Simulation summary

Task: estimate the rev-vdW-DF2//r2SCAN+rVV10 result for the reaction Hf-O-H* + InMe3 → Hf-O-InMe2* + CH4 (next cycle's ligand exchange; following O-H* + HfCl4 → O-HfCl3* + HCl and then O-HfCl3* + H2O → O-HfCl2(OH)* + HCl and then O-HfCl2(OH)* + H2O → O-HfCl(OH)2* + HCl and then O-HfCl(OH)2* + H2O → O-Hf(OH)3* + HCl; the grafted Hf is bonded to one O and one OH of the surface) on α-cristobalite SiO2(101) with 4.9 single silanols per nm² (1.63 nm² cell) (remark: r2SCAN+rVV10 missed its lab check on barriers).
Answer: E_a (relative to the adsorbed state) 0.58 eV, apparent activation energy (TS relative to the separated reactants) -0.15 eV, reverse barrier height with respect to the products in their adsorbed state 1.37 eV and effective energy barrier including the desorption step (largest climb from any state to any later state) 0.58 eV

Q: What does ωB97M-V//r2SCAN+rVV10 with a CCSD(T) cluster correction give for the reaction SiH4(g) + Cl* → H* + SiH3Cl(g) (exchange with a surface group; the two bonds swap partners) at a surface Si atom on Si(001)-(2×1)-Cl surface (2.36 nm² slab cell) (remark: not checked against measurements)?
A: The E_a (relative to the adsorbed state) is 1.72 eV, the apparent activation energy (TS relative to the separated reactants) is 1.57 eV and the reverse barrier height with respect to the products in their adsorbed state is 1.65 eV.